First-principles data

At the TM level, the (100) surface of strontium molybdenum nickel phosphide SrMoNiP2 [I-4m2, tetragonal] (7.8 Å thick layer) (remark: doubtful: it includes the strain energy of another functional's geometry) shows a surface energy of 1.5 J/m2.